Relaxed structures from a DFT study of Si on C's site at the Si core of the basal 30° Shockley partial in SiC (P63mc)

They can include metastable forms and reference structures, such as a clean host or a free molecule. Learned potentials proposed many of the starting structures, and made any amorphous part.

The defect in the dipole's cell (C447Si449, charge -2), relaxed in r2SCAN:
896
Lattice="19.1785 -20.1684 -0.681 18.2296 20.1684 0.7312 0 0 12.3107" pbc="T T T"
Si 26.06 -2.037 -0.023
Si 11.865 0.265 0.043
C 24.357 -2.801 0.137
Si 20.803 -2.198 0.129
C 15.391 -0.33 0.085
C 17.274 -17.955 0.191
Si 20.837 -17.333 0.193
C 20.892 -5.353 0.24
Si 19.1 -4.729 0.228
C 19.041 -2.833 0.158
Si 15.486 -2.219 0.193
C 15.556 -15.431 0.289
C 20.89 -15.443 0.25
Si 19.117 -14.813 0.263
C 19.146 -12.914 0.299
C 24.505 -12.931 0.32
Si 15.591 -12.289 0.332
Si 20.929 -12.294 0.298
C 15.594 -10.402 0.328
C 20.932 -10.399 0.305
Si 17.37 -9.773 0.304
Si 22.713 -9.768 0.324
C 17.36 -7.879 0.284
C 22.703 -7.864 0.315
Si 15.581 -7.262 0.298
Si 20.916 -7.246 0.282
C 15.559 -5.376 0.271
C 26.255 -5.371 0.324
Si 13.779 -4.756 0.311
Si 24.464 -4.706 0.264
C 13.738 -2.864 0.275
Si 10.248 -2.317 0.334
C 13.811 -12.9 0.37
C 10.258 -10.39 0.429
C 26.288 -10.412 0.383
Si 12.038 -9.775 0.378
Si 28.072 -9.781 0.449
C 12.033 -7.892 0.356
Si 10.253 -7.285 0.416
Si 26.269 -7.257 0.37
C 10.249 -5.414 0.42
C 28.066 -7.872 0.476
Si 8.478 -4.784 0.494
C 8.486 -2.907 0.532
C 31.686 -5.358 0.599
Si 29.91 -4.704 0.555
C 30.016 -2.801 0.595
Si 4.999 -2.219 0.647
Si 8.664 0.249 0.588
C 3.223 -2.846 0.663
Si 31.804 -2.188 0.675
C 5.075 -0.329 0.743
C 31.899 -0.292 0.836
Si 3.326 0.315 0.772
Si 35.429 0.327 0.836
Si 30.173 0.383 0.907
C 3.427 2.202 0.869
Si 7.049 2.784 0.932
C 8.848 2.114 0.984
C 30.213 2.267 1.02
Si 33.746 2.849 0.962
C 7.092 4.683 0.996
Si 5.303 5.332 0.966
Si 7.113 7.851 1.044
Si 28.484 2.975 1.144
Si 10.696 5.292 1.121
Si 32.024 5.377 1.072
C 10.693 7.207 1.126
C 28.491 4.831 1.165
Si 26.712 5.421 1.242
C 26.71 7.299 1.234
Si 12.474 7.847 1.206
Si 28.492 7.904 1.176
C 12.469 9.746 1.213
Si 24.928 10.4 1.228
C 24.929 12.281 1.222
Si 12.48 12.917 1.249
C 24.991 2.264 1.316
Si 12.52 2.785 1.349
C 12.497 4.682 1.256
C 23.179 4.758 1.322
Si 16.075 5.349 1.326
Si 21.402 5.375 1.342
C 16.053 7.245 1.284
C 21.384 7.267 1.31
Si 17.828 7.876 1.304
Si 23.155 7.898 1.285
C 17.819 9.765 1.292
C 23.15 9.777 1.266
Si 14.252 10.386 1.261
Si 19.598 10.4 1.292
C 14.26 12.286 1.28
C 19.605 12.292 1.298
Si 17.83 12.916 1.307
Si 23.159 12.91 1.268
C 17.858 14.803 1.338
C 23.175 14.791 1.299
Si 16.088 15.439 1.338
Si 21.412 15.432 1.335
Si 25.062 0.368 1.436
C 14.337 2.189 1.417
C 19.701 2.218 1.425
Si 17.913 2.838 1.424
Si 23.218 2.871 1.371
C 17.863 4.727 1.357
C 16.143 17.333 1.399
Si 17.931 17.967 1.416
C 23.333 -0.292 1.523
Si 19.799 0.323 1.532
C 18.009 19.859 1.493
C 18.053 -0.321 1.573
Si 14.447 0.298 1.598
C 19.934 -17.959 1.718
Si 18.17 -17.328 1.739
C 16.388 -2.846 1.732
C 21.716 -2.82 1.693
Si 27.239 -2.669 1.745
Si 18.142 -2.209 1.685
Si 23.485 -2.177 1.684
C 12.66 -0.352 1.691
C 18.219 -15.438 1.796
Si 16.452 -14.807 1.828
Si 21.794 -14.821 1.799
C 21.823 -12.919 1.836
Si 18.257 -12.293 1.842
C 18.261 -10.401 1.842
Si 20.039 -9.77 1.84
C 14.693 -7.881 1.846
C 20.029 -7.872 1.823
Si 18.246 -7.254 1.816
C 18.222 -5.365 1.779
C 23.578 -5.332 1.815
Si 16.437 -4.74 1.792
Si 21.776 -4.716 1.773
Si 12.825 -2.234 1.806
C 16.477 -12.911 1.863
Si 12.93 -12.276 1.919
Si 23.608 -12.302 1.856
C 12.929 -10.396 1.909
C 23.608 -10.403 1.87
Si 14.704 -9.772 1.869
Si 25.391 -9.775 1.914
C 25.383 -7.866 1.918
Si 12.913 -7.267 1.883
Si 23.596 -7.235 1.858
C 12.892 -5.38 1.866
Si 27.199 -4.879 1.9
Si 11.112 -4.758 1.942
C 11.066 -2.833 1.949
Si 9.366 -9.774 1.976
C 9.362 -7.899 1.961
Si 7.59 -7.275 2.021
Si 28.991 -7.269 2.036
C 7.598 -5.401 2.043
C 29.019 -5.389 2.058
Si 5.838 -4.749 2.103
Si 7.664 -2.257 2.114
Si 32.592 -4.723 2.163
C 5.877 -2.858 2.16
C 32.652 -2.824 2.235
Si 2.352 -2.206 2.213
Si 29.308 -2.06 2.202
C 7.826 -0.369 2.191
Si 34.449 -2.197 2.269
C 2.423 -0.315 2.289
Si 0.671 0.323 2.313
Si 6.024 0.29 2.271
C 34.532 -0.305 2.367
Si 32.778 0.337 2.407
Si 27.646 0.531 2.361
C 6.127 2.174 2.439
Si 4.343 2.818 2.426
C 29.348 -0.212 2.474
C 32.851 2.224 2.498
C 4.397 4.711 2.488
Si 9.779 2.725 2.613
Si 31.102 2.873 2.568
C 9.792 4.644 2.625
C 31.13 4.759 2.618
Si 8 5.304 2.56
C 8.011 7.217 2.589
C 27.621 2.362 2.705
Si 29.375 5.419 2.697
C 29.38 7.298 2.707
Si 9.794 7.841 2.656
C 9.791 9.746 2.68
Si 11.579 10.376 2.746
Si 25.852 2.92 2.828
C 25.827 4.794 2.8
Si 13.393 5.326 2.798
Si 24.055 5.399 2.845
C 13.377 7.228 2.762
C 24.044 7.284 2.822
Si 15.154 7.864 2.811
Si 20.493 7.886 2.846
Si 25.82 7.904 2.779
C 15.146 9.756 2.806
C 20.487 9.771 2.829
C 25.816 9.779 2.759
Si 16.927 10.394 2.828
Si 22.263 10.404 2.809
C 11.589 12.273 2.773
C 16.935 12.289 2.841
C 22.269 12.291 2.809
Si 15.157 12.914 2.83
Si 20.497 12.916 2.837
C 11.606 2.134 2.89
C 22.35 2.236 2.929
Si 15.234 2.823 2.946
C 15.19 4.713 2.865
C 20.524 4.739 2.893
Si 18.743 5.362 2.889
C 18.721 7.256 2.85
C 15.187 14.805 2.863
C 20.52 14.8 2.868
Si 18.753 15.437 2.887
C 18.801 17.328 2.944
C 26.024 -0.197 3.02
Si 22.437 0.341 3.045
C 17.033 2.207 2.971
Si 20.571 2.851 2.95
C 15.399 -0.334 3.129
C 20.69 -0.309 3.091
Si 17.143 0.311 3.086
C 19.04 -2.833 3.238
Si 20.801 -2.197 3.213
C 17.274 -17.955 3.27
Si 20.838 -17.334 3.269
C 20.891 -15.443 3.328
Si 19.118 -14.813 3.341
C 15.56 -5.376 3.345
C 20.891 -5.353 3.32
Si 19.099 -4.729 3.307
C 13.739 -2.868 3.331
C 24.378 -2.791 3.293
Si 15.486 -2.222 3.257
Si 11.788 0.255 3.291
C 15.557 -15.431 3.367
C 13.812 -12.9 3.448
C 19.146 -12.914 3.377
C 24.503 -12.928 3.398
Si 15.591 -12.289 3.408
Si 20.929 -12.294 3.375
C 15.594 -10.402 3.402
C 20.932 -10.399 3.382
Si 17.371 -9.773 3.381
Si 22.714 -9.768 3.402
C 12.033 -7.892 3.433
C 17.361 -7.879 3.36
C 22.703 -7.864 3.393
Si 15.581 -7.262 3.375
Si 20.916 -7.246 3.361
Si 13.78 -4.758 3.383
Si 24.472 -4.697 3.358
C 10.258 -10.388 3.507
C 26.288 -10.413 3.464
Si 12.038 -9.775 3.454
Si 28.072 -9.782 3.531
Si 10.253 -7.287 3.485
Si 26.275 -7.251 3.482
C 10.247 -5.417 3.49
C 26.267 -5.357 3.458
Si 26.117 -2.053 3.465
C 28.069 -7.874 3.557
Si 8.476 -4.79 3.582
Si 29.909 -4.709 3.63
C 8.474 -2.918 3.642
Si 10.227 -2.316 3.595
C 31.685 -5.357 3.679
C 3.223 -2.845 3.734
C 30.014 -2.804 3.749
Si 5.001 -2.219 3.716
Si 31.803 -2.183 3.808
C 5.084 -0.328 3.786
Si 3.33 0.315 3.83
Si 8.591 0.263 3.835
C 31.887 -0.288 3.949
Si 35.432 0.327 3.917
C 3.43 2.201 3.944
Si 30.144 0.391 4.029
Si 7.034 2.801 4.018
Si 33.747 2.849 4.042
Si 5.3 5.337 4.043
C 8.813 2.137 4.08
C 30.218 2.265 4.121
C 7.084 4.693 4.075
Si 7.112 7.851 4.123
C 10.216 -0.507 4.155
Si 28.479 2.93 4.23
C 28.487 4.806 4.246
Si 10.698 5.293 4.196
Si 32.026 5.376 4.152
C 10.694 7.207 4.204
C 12.503 4.687 4.328
Si 26.715 5.418 4.32
C 26.712 7.298 4.312
Si 12.474 7.846 4.287
Si 28.491 7.907 4.254
C 12.47 9.745 4.297
C 23.15 9.778 4.343
Si 14.252 10.386 4.34
Si 24.928 10.402 4.305
C 24.93 12.282 4.298
Si 12.48 12.916 4.326
Si 23.159 12.911 4.344
C 24.984 2.288 4.399
Si 12.533 2.795 4.42
Si 23.214 2.879 4.448
C 17.861 4.726 4.435
C 23.176 4.763 4.4
Si 16.073 5.347 4.404
Si 21.401 5.378 4.419
C 16.052 7.244 4.362
C 21.383 7.269 4.387
Si 17.827 7.876 4.382
Si 23.155 7.899 4.362
C 17.819 9.764 4.37
Si 19.598 10.4 4.37
C 14.26 12.286 4.36
C 19.605 12.292 4.376
Si 17.83 12.915 4.385
C 17.858 14.803 4.417
C 23.176 14.792 4.372
Si 16.088 15.438 4.418
Si 21.412 15.432 4.41
Si 25.09 0.406 4.514
C 14.354 2.191 4.489
C 19.697 2.218 4.504
Si 17.909 2.837 4.502
C 16.144 17.332 4.481
Si 17.931 17.967 4.495
C 23.346 -0.279 4.591
Si 19.787 0.323 4.612
C 18.01 19.859 4.573
C 12.844 -0.369 4.747
C 18.033 -0.319 4.653
Si 14.532 0.297 4.659
C 19.937 -17.96 4.796
Si 18.172 -17.329 4.817
C 16.376 -2.843 4.81
C 21.701 -2.819 4.78
Si 18.133 -2.208 4.764
Si 23.46 -2.17 4.779
C 18.22 -15.438 4.874
Si 16.452 -14.807 4.907
Si 21.791 -14.816 4.878
C 16.476 -12.911 4.941
C 21.821 -12.916 4.914
Si 18.257 -12.293 4.919
Si 23.608 -12.302 4.934
C 18.26 -10.401 4.92
C 23.608 -10.403 4.949
Si 14.709 -9.778 4.947
Si 20.039 -9.771 4.917
C 14.704 -7.893 4.924
C 20.027 -7.872 4.901
Si 18.243 -7.254 4.893
Si 23.593 -7.238 4.938
C 12.926 -5.419 4.943
C 18.217 -5.364 4.857
C 23.575 -5.34 4.895
Si 16.432 -4.738 4.87
Si 21.775 -4.717 4.853
Si 12.87 -2.261 4.879
Si 12.93 -12.275 4.996
C 12.93 -10.395 4.986
Si 25.391 -9.775 4.997
C 9.365 -7.89 5.04
C 25.379 -7.87 5.007
Si 12.929 -7.286 4.96
Si 11.152 -4.838 5.016
Si 27.185 -4.667 4.986
C 11.165 -3.009 5.018
C 27.194 -2.737 4.955
Si 9.367 -9.77 5.054
Si 7.589 -7.277 5.1
Si 28.966 -7.23 5.111
C 7.59 -5.406 5.123
C 28.975 -5.321 5.131
Si 5.829 -4.755 5.181
Si 32.594 -4.726 5.243
C 5.845 -2.871 5.239
Si 7.601 -2.249 5.195
Si 29.033 -2.138 5.238
C 32.67 -2.832 5.327
Si 2.359 -2.206 5.291
C 7.614 -0.36 5.29
Si 34.455 -2.198 5.354
C 2.442 -0.314 5.366
C 34.541 -0.305 5.447
Si 0.679 0.322 5.391
Si 5.928 0.305 5.363
C 29.169 -0.252 5.517
Si 32.792 0.339 5.483
C 6.103 2.187 5.52
Si 4.333 2.83 5.505
C 32.855 2.226 5.579
C 4.391 4.719 5.566
Si 8.002 5.305 5.636
Si 9.797 2.739 5.681
Si 31.107 2.876 5.651
C 9.798 4.651 5.702
C 31.132 4.761 5.698
C 8.012 7.217 5.668
Si 9.795 7.842 5.735
C 27.587 2.378 5.779
Si 29.377 5.421 5.767
C 13.376 7.226 5.842
C 29.381 7.299 5.782
C 9.79 9.748 5.76
C 25.817 9.781 5.836
Si 11.571 10.388 5.824
C 11.571 12.297 5.85
C 10.242 -0.516 5.895
C 11.637 2.153 5.949
Si 25.835 2.942 5.903
C 15.188 4.712 5.946
C 25.822 4.809 5.88
Si 13.391 5.323 5.88
Si 24.051 5.406 5.923
C 18.721 7.256 5.928
C 24.043 7.289 5.9
Si 15.154 7.864 5.89
Si 20.493 7.887 5.924
Si 25.821 7.907 5.855
C 15.146 9.757 5.885
C 20.487 9.772 5.907
Si 16.927 10.394 5.906
Si 22.264 10.405 5.887
C 16.935 12.289 5.919
C 22.27 12.292 5.887
Si 15.158 12.914 5.909
Si 20.498 12.917 5.915
C 15.187 14.803 5.942
C 20.521 14.801 5.946
C 25.941 -0.279 6.045
C 22.348 2.238 6.006
Si 15.23 2.823 6.026
Si 20.569 2.852 6.028
C 20.524 4.74 5.97
Si 18.743 5.362 5.966
Si 18.754 15.437 5.965
C 18.804 17.33 6.023
Si 22.441 0.344 6.113
Si 27.589 0.56 6.14
C 17.029 2.207 6.053
C 15.389 -0.33 6.24
C 20.693 -0.308 6.165
Si 11.865 0.265 6.198
Si 17.136 0.313 6.183
C 17.275 -17.955 6.349
Si 20.838 -17.333 6.349
C 19.034 -2.834 6.317
C 24.419 -2.799 6.343
Si 15.484 -2.219 6.347
Si 20.794 -2.197 6.292
C 15.557 -15.431 6.446
C 20.891 -15.442 6.406
Si 19.118 -14.812 6.419
C 17.359 -7.879 6.439
Si 20.913 -7.247 6.438
C 15.558 -5.376 6.426
C 20.888 -5.355 6.397
Si 19.097 -4.729 6.384
Si 24.466 -4.699 6.432
C 13.737 -2.864 6.429
Si 26.202 -2.136 6.381
C 13.811 -12.9 6.527
C 19.146 -12.913 6.454
C 24.506 -12.93 6.475
Si 15.591 -12.289 6.487
Si 20.929 -12.294 6.453
C 15.594 -10.402 6.483
C 20.932 -10.4 6.46
C 26.29 -10.411 6.542
Si 12.039 -9.774 6.533
Si 17.37 -9.774 6.459
Si 22.712 -9.768 6.48
C 12.033 -7.892 6.511
C 22.7 -7.865 6.472
Si 15.58 -7.262 6.453
Si 26.28 -7.22 6.548
C 26.274 -5.307 6.515
Si 13.779 -4.756 6.466
Si 10.247 -2.317 6.489
C 10.259 -10.389 6.584
Si 28.071 -9.772 6.607
C 28.066 -7.858 6.633
Si 10.253 -7.285 6.572
C 10.249 -5.414 6.575
Si 8.478 -4.784 6.649
Si 29.897 -4.696 6.703
C 8.486 -2.907 6.687
Si 8.664 0.249 6.743
C 31.675 -5.35 6.755
C 3.224 -2.846 6.818
C 29.946 -2.798 6.771
Si 5 -2.219 6.802
Si 31.764 -2.187 6.855
C 5.076 -0.329 6.898
Si 3.327 0.316 6.927
C 31.884 -0.294 6.999
Si 35.431 0.327 6.996
C 3.428 2.202 7.025
Si 30.147 0.351 7.073
C 8.848 2.114 7.139
Si 7.049 2.785 7.087
Si 33.747 2.849 7.121
Si 5.304 5.333 7.121
C 30.203 2.248 7.185
C 7.092 4.683 7.151
Si 32.025 5.376 7.232
Si 7.114 7.853 7.201
Si 28.482 2.975 7.299
C 28.491 4.831 7.321
Si 10.696 5.293 7.277
C 10.693 7.209 7.283
Si 28.493 7.905 7.331
C 12.497 4.682 7.412
Si 26.714 5.427 7.397
C 16.053 7.246 7.44
C 26.711 7.303 7.389
Si 12.473 7.851 7.363
Si 23.154 7.9 7.44
C 12.466 9.752 7.372
C 17.819 9.765 7.448
C 23.15 9.778 7.421
Si 14.249 10.389 7.417
Si 19.598 10.401 7.447
Si 24.928 10.401 7.383
C 14.254 12.29 7.437
C 24.929 12.281 7.377
Si 12.473 12.923 7.404
Si 23.16 12.91 7.423
C 24.99 2.262 7.468
Si 12.52 2.785 7.504
Si 23.216 2.873 7.524
C 17.862 4.728 7.512
C 23.178 4.759 7.477
Si 16.074 5.349 7.482
Si 21.401 5.376 7.497
C 21.384 7.268 7.465
Si 17.827 7.877 7.46
C 19.605 12.292 7.453
Si 17.83 12.916 7.463
C 17.858 14.803 7.495
C 23.176 14.791 7.454
Si 16.088 15.439 7.496
Si 21.412 15.432 7.49
Si 25.063 0.362 7.584
C 14.337 2.189 7.573
C 19.696 2.22 7.58
Si 17.91 2.839 7.579
C 16.147 17.332 7.562
Si 17.933 17.967 7.575
C 18.047 -0.32 7.727
C 23.329 -0.291 7.675
Si 19.791 0.325 7.686
C 18.01 19.859 7.651
C 21.714 -2.822 7.848
Si 18.134 -2.209 7.84
Si 23.484 -2.178 7.839
C 12.66 -0.352 7.846
Si 14.447 0.298 7.753
C 19.935 -17.959 7.873
Si 18.172 -17.327 7.894
C 18.218 -5.366 7.934
Si 16.435 -4.74 7.947
Si 21.773 -4.719 7.928
C 16.382 -2.847 7.887
C 18.22 -15.437 7.952
Si 16.453 -14.807 7.984
Si 21.795 -14.82 7.955
C 16.477 -12.911 8.018
C 21.823 -12.918 7.991
Si 18.257 -12.293 7.997
Si 23.609 -12.3 8.011
C 18.26 -10.401 7.997
C 23.61 -10.401 8.025
Si 14.704 -9.772 8.024
Si 20.038 -9.771 7.995
C 14.693 -7.88 8.002
C 20.026 -7.874 7.978
Si 12.912 -7.266 8.038
Si 18.244 -7.255 7.971
Si 23.592 -7.236 8.014
C 12.892 -5.38 8.021
C 23.572 -5.338 7.971
C 27.203 -2.722 7.962
Si 12.825 -2.234 7.961
Si 12.929 -12.275 8.075
C 12.928 -10.396 8.064
Si 9.366 -9.774 8.131
Si 25.393 -9.768 8.069
C 9.362 -7.898 8.116
C 25.383 -7.855 8.073
Si 11.112 -4.758 8.098
Si 27.185 -4.657 8.057
C 11.065 -2.833 8.104
Si 7.59 -7.275 8.176
Si 28.964 -7.223 8.19
C 7.598 -5.401 8.198
C 28.973 -5.316 8.21
Si 5.839 -4.749 8.258
Si 32.584 -4.721 8.319
C 5.877 -2.858 8.315
Si 7.664 -2.257 8.269
Si 29.052 -2.155 8.308
C 7.826 -0.369 8.346
C 32.639 -2.825 8.39
Si 2.354 -2.206 8.368
Si 34.441 -2.197 8.425
C 2.425 -0.314 8.444
Si 6.024 0.29 8.427
C 34.525 -0.305 8.523
Si 0.673 0.324 8.469
Si 27.629 0.556 8.499
C 29.268 -0.288 8.616
Si 32.768 0.335 8.562
C 6.127 2.174 8.594
Si 4.344 2.818 8.581
C 4.397 4.712 8.643
C 32.848 2.222 8.654
Si 31.096 2.864 8.725
Si 8 5.304 8.715
C 8.013 7.217 8.744
Si 9.779 2.725 8.768
C 9.792 4.644 8.78
C 31.128 4.754 8.774
Si 9.794 7.846 8.811
C 9.789 9.754 8.836
C 27.613 2.374 8.862
Si 29.374 5.417 8.853
C 13.377 7.23 8.917
C 29.38 7.297 8.863
Si 25.82 7.906 8.934
C 25.816 9.779 8.915
Si 11.57 10.392 8.901
C 11.569 12.3 8.928
C 11.606 2.134 9.045
Si 25.848 2.933 8.973
C 15.189 4.713 9.021
C 20.523 4.74 9.048
C 25.826 4.802 8.951
Si 13.393 5.327 8.954
Si 18.742 5.363 9.044
Si 24.053 5.403 9
C 18.721 7.256 9.006
C 24.044 7.287 8.977
Si 15.154 7.865 8.967
Si 20.493 7.887 9.001
C 15.145 9.758 8.962
C 20.487 9.772 8.984
Si 16.926 10.395 8.984
Si 22.263 10.404 8.965
C 16.933 12.29 8.996
C 22.269 12.291 8.965
Si 15.154 12.916 8.986
Si 20.497 12.916 8.993
C 15.181 14.807 9.019
C 20.521 14.8 9.024
Si 18.754 15.437 9.042
C 26.038 -0.239 9.129
C 17.032 2.207 9.127
C 22.344 2.237 9.081
Si 15.234 2.824 9.101
Si 20.568 2.853 9.104
C 18.805 17.328 9.1
C 20.682 -0.309 9.241
Si 17.141 0.312 9.242
Si 22.425 0.342 9.191
C 15.398 -0.334 9.285
C 17.274 -17.954 9.423
Si 20.839 -17.334 9.424
C 19.032 -2.835 9.39
C 24.431 -2.786 9.405
Si 15.484 -2.222 9.413
Si 20.79 -2.198 9.36
Si 26.226 -2.115 9.397
Si 11.788 0.255 9.447
C 15.557 -15.43 9.521
C 20.892 -15.442 9.483
Si 19.118 -14.812 9.496
C 19.146 -12.914 9.532
Si 20.929 -12.295 9.531
C 20.931 -10.4 9.537
Si 17.37 -9.774 9.537
C 17.36 -7.879 9.516
C 22.698 -7.868 9.546
Si 15.581 -7.262 9.531
Si 20.912 -7.248 9.514
C 15.559 -5.376 9.501
C 20.886 -5.356 9.472
Si 13.78 -4.758 9.539
Si 19.096 -4.73 9.461
Si 24.47 -4.693 9.504
C 13.738 -2.868 9.487
C 13.812 -12.9 9.603
C 24.504 -12.927 9.553
Si 15.592 -12.289 9.563
C 15.594 -10.402 9.558
C 26.29 -10.412 9.615
Si 12.038 -9.774 9.609
Si 22.712 -9.77 9.556
C 12.033 -7.892 9.588
Si 10.253 -7.287 9.64
Si 26.279 -7.22 9.62
C 10.247 -5.417 9.646
C 26.273 -5.307 9.584
C 10.258 -10.388 9.662
Si 28.071 -9.772 9.684
C 28.065 -7.856 9.71
Si 8.476 -4.79 9.738
C 31.673 -5.35 9.834
Si 29.893 -4.696 9.788
C 8.474 -2.918 9.798
Si 10.227 -2.316 9.751
C 3.224 -2.846 9.89
C 29.938 -2.8 9.859
Si 5.001 -2.219 9.871
Si 31.758 -2.184 9.936
C 5.084 -0.328 9.942
Si 3.331 0.315 9.985
Si 8.591 0.263 9.991
C 31.862 -0.292 10.094
Si 35.431 0.328 10.069
C 3.43 2.201 10.099
Si 30.104 0.357 10.166
C 8.813 2.137 10.235
Si 7.034 2.801 10.174
Si 33.747 2.85 10.194
C 7.084 4.693 10.23
Si 5.301 5.337 10.199
C 10.216 -0.507 10.313
C 30.205 2.244 10.267
Si 32.026 5.377 10.305
Si 7.114 7.852 10.276
Si 28.474 2.926 10.389
C 28.485 4.803 10.403
Si 10.698 5.294 10.351
C 10.693 7.209 10.358
Si 12.473 7.85 10.44
Si 28.491 7.907 10.409
C 12.466 9.752 10.449
C 24.983 2.291 10.529
C 12.502 4.687 10.483
Si 26.714 5.417 10.475
C 16.052 7.244 10.517
C 21.383 7.269 10.543
C 26.711 7.297 10.467
Si 17.827 7.876 10.537
Si 23.154 7.899 10.518
C 17.819 9.765 10.525
C 23.15 9.778 10.499
Si 14.249 10.39 10.494
Si 19.598 10.4 10.525
Si 24.928 10.401 10.46
C 14.254 12.29 10.514
C 19.605 12.292 10.531
C 24.93 12.282 10.454
Si 12.472 12.924 10.482
Si 17.83 12.916 10.54
Si 23.16 12.91 10.499
C 23.176 14.791 10.527
Si 25.077 0.415 10.611
C 14.354 2.191 10.645
Si 12.533 2.795 10.575
Si 23.213 2.88 10.596
C 17.861 4.726 10.591
C 23.175 4.764 10.553
Si 16.073 5.348 10.56
Si 21.4 5.379 10.574
C 17.858 14.803 10.572
Si 16.088 15.439 10.571
Si 21.412 15.432 10.565
C 16.148 17.332 10.629
Si 17.933 17.967 10.647
C 23.338 -0.281 10.724
C 19.697 2.218 10.659
Si 17.909 2.837 10.658
C 18.01 19.859 10.727
C 18.033 -0.319 10.808
Si 14.532 0.297 10.816
Si 19.787 0.323 10.766
C 21.698 -2.822 10.909
Si 18.133 -2.209 10.918
Si 23.454 -2.172 10.885
C 12.845 -0.369 10.903
C 19.937 -17.96 10.95
Si 18.171 -17.329 10.971
C 18.22 -15.438 11.029
Si 21.791 -14.817 11.033
Si 18.243 -7.254 11.049
C 18.217 -5.364 11.013
C 23.572 -5.343 11.039
Si 16.432 -4.738 11.026
Si 21.773 -4.719 11.001
C 16.376 -2.843 10.966
C 27.177 -2.726 10.975
Si 12.87 -2.261 11.036
Si 16.452 -14.807 11.061
C 16.476 -12.911 11.096
C 21.821 -12.917 11.069
Si 18.257 -12.293 11.075
Si 23.607 -12.303 11.089
C 12.929 -10.395 11.142
C 18.26 -10.401 11.075
C 23.606 -10.405 11.103
Si 14.709 -9.778 11.102
Si 20.039 -9.771 11.073
Si 25.389 -9.778 11.14
C 14.704 -7.893 11.08
C 20.027 -7.873 11.057
C 25.376 -7.876 11.136
Si 12.929 -7.287 11.116
Si 23.591 -7.24 11.085
C 12.926 -5.419 11.099
Si 27.173 -4.662 11.131
Si 12.93 -12.275 11.151
Si 9.367 -9.771 11.209
C 9.365 -7.891 11.195
Si 11.152 -4.838 11.172
C 11.165 -3.009 11.173
Si 7.589 -7.277 11.255
Si 28.962 -7.225 11.271
C 7.59 -5.406 11.279
C 28.969 -5.313 11.293
Si 5.829 -4.755 11.337
Si 32.594 -4.725 11.393
C 5.845 -2.871 11.395
C 32.67 -2.83 11.449
Si 2.359 -2.206 11.446
Si 7.601 -2.249 11.351
Si 29.025 -2.141 11.391
C 7.614 -0.36 11.446
Si 34.455 -2.197 11.492
C 2.441 -0.314 11.521
Si 0.679 0.322 11.545
Si 5.928 0.305 11.518
C 34.537 -0.305 11.594
Si 32.787 0.34 11.624
C 29.163 -0.258 11.683
C 6.103 2.187 11.675
C 32.853 2.227 11.728
Si 4.333 2.829 11.66
C 4.391 4.719 11.721
Si 9.796 2.739 11.836
Si 31.105 2.877 11.792
C 31.132 4.762 11.847
Si 8.002 5.305 11.791
C 8.012 7.217 11.822
C 27.588 2.367 11.941
C 9.798 4.651 11.857
Si 29.376 5.42 11.921
C 29.381 7.298 11.937
Si 9.794 7.843 11.888
C 9.79 9.749 11.911
C 10.242 -0.516 12.05
C 25.82 4.801 12.033
Si 13.391 5.323 12.034
C 13.376 7.226 11.994
Si 15.154 7.864 12.044
Si 25.82 7.905 12.011
C 15.146 9.757 12.038
C 25.817 9.78 11.992
Si 11.57 10.39 11.979
Si 22.264 10.404 12.042
C 11.569 12.299 12.006
C 22.27 12.292 12.042
C 25.896 -0.205 12.143
C 11.637 2.153 12.104
Si 25.834 2.931 12.053
C 15.188 4.712 12.101
C 20.525 4.739 12.125
Si 18.743 5.362 12.121
Si 24.051 5.403 12.078
C 18.721 7.256 12.083
C 24.043 7.287 12.055
Si 20.494 7.887 12.08
C 20.487 9.772 12.062
Si 16.927 10.394 12.061
C 16.935 12.289 12.073
Si 15.157 12.914 12.062
Si 20.498 12.917 12.07
C 15.187 14.803 12.095
C 20.521 14.801 12.101
Si 18.754 15.437 12.119
C 17.03 2.207 12.209
C 22.354 2.236 12.159
Si 15.231 2.823 12.182
Si 20.573 2.85 12.182
C 18.804 17.33 12.177
C 20.698 -0.309 12.317
Si 17.139 0.312 12.34
Si 22.447 0.341 12.262
Si 27.58 0.544 12.304
